First-principles data

GaBAl4N6 in Cm by DFT-PBEsol => electron band mass 0.33 m0
Sc2SeTe2, sheet, +2.4% uniaxial strain in its plane, at right angles to a shortest lattice vector by GLLB-SC (remark: doubtful) => electron band mass 0.49 m0
InGaAl2O6 in R3, No. 146 by DFT (LDA) => electron band mass 0.28 m0
2H-SiC, +1.6% biaxial strain in the (10-10) plane, other dimensions held by DFT-PBE => electron band mass 0.37 m0 [observed: unstrained SiC (α, wurtzite, P63mc): electron mass 0.6 m_e]